{"formula": "monoclinic ordered MgSiAs1.5P0.5", "sg": "C2", "xc": "PET-OMAD-S (machine-learned potential)", "shear modulus (Hill average) [GPa]": 26.60, "Young's modulus (Hill average) [GPa]": 69.98, "highest zone-centre vibration of the computed cell [cm⁻¹]": 450.8, "energy of mixing from MgSiP2 and MgSiAs2 in the I-42d structure [meV/atom]": 1.094, "Poisson's ratio (Hill average)": 0.315, "longitudinal speed of sound in a polycrystal [km/s]": 5.461}
{"formula": "monoclinic ordered SnSe0.5S1.5", "sg": "C2", "xc": "r²SCAN", "highest zone-centre vibration of the computed cell [cm⁻¹]": 352.8, "energy of mixing from SnSe2 and SnS2 in the I-42d structure [meV/atom]": 1.592}